Calculated properties

Calculations on the (100) surface of Ti3Ta in Imm2 (8.4 Å film) with r²SCAN yield an E_vac − EF of 3.45 eV. Calculations on CoFe5Pt4 in Pmmm, orthorhombic with PBEsol yield an average volume per atom of 12.9 Å³/atom. With HSE12, we obtain for Cu2MgS2SiTe2 in Fmm2, orthorhombic a computed band gap Eg of 1.74 eV. Calculations on Nb2Ti in I4/mmm, tetragonal with MACE-MPA-0 (machine-learned potential) yield an average volume per atom of 18.1 Å³/atom. With PBEsol, we obtain for the (100) surface of Ti4NbGa3 in I4/mmm (8.7 Å film) an E_vac − EF of 4.53 eV. Calculations on the (10-11) surface of Ag2Pt3 in P-3m1, trigonal (9.4 Å thin film) with r²SCAN+SOC yield an E_vac − EF of 4.94 eV. With LDA, we obtain for a 2D slab of silicon diphosphide an E_vac − E_VBM of 5.78 eV. With HSE12s, we obtain for an As-on-Nb substitution (As_Nb) in D022 niobium trialuminide (doped with 20% arsenic) an electronic DOS in a window of about ±0.4 eV centered on the Fermi energy of 0.176 states/eV per atom. With r²SCAN+D4, we obtain for BSe in P-3m1 a computed minimum direct band gap of 3.323 eV. Calculations on the (10-10) surface of Al3Cu2PtZr3 in P-62m, hexagonal (22.7 Å thin film) with HSE12s yield an E_vac − EF of 3.22 eV. With PBEsol, we obtain for the (110) surface of Ag4PdZn5 in P4/mmm, tetragonal (8.8 Å thin film) an E_vac − EF of 4.75 eV. With DD-RSH-CAM, we obtain for Al2B3GaIn2P8 in P222, orthorhombic a computed band gap Eg of 1.25 eV. With HISS, we obtain for an Au-on-Zn substitution (Au_Zn) in BaIrNiZn in R3m, rhombohedral (substituted fraction x = 1/8) an electronic DOS in a window of about ±0.4 eV centered on the Fermi energy of 0.357 states/eV per atom. Calculations on Al3Ga2InSb6 in R3, rhombohedral with mBJ yield a computed band gap Eg of 0.89 eV. With r²SCAN+SOC, we obtain for BiLaSbY in R3m, rhombohedral an electronic DOS in a window of about ±0.4 eV centered on the Fermi energy of 0.157 states/eV per atom. Calculations on F8Ni2Pt in C2/m, monoclinic with HISS (remark: not the ground state) yield a computed band gap Eg of 5.34 eV.